First-principles data

La2Lu2SiGeO (space group Cmmm) by DFT (r2SCAN) -> density ρ 7.609 g/cc, mean nearest-neighbor separation 2.632 Å, a 6.333 Å, lattice constant b 16.20 Å, cell parameter along the c axis 6.334 Å
Ba4Co4SiGe3 (space group I4mm), +1% biaxial strain in the (001) plane by DFT (r2SCAN) -> volume 27.3 Å³ per atom
CoPtNi6Si8 (space group Pm) by DFT-PBEsol -> volume 12.2 Å³ per atom
MnNiV2O7 (space group C2), -1.5% uniaxial strain along [001] by r2SCAN+rVV10 (remark: not the ground state) -> net magnetization 0.64 μ_B/atom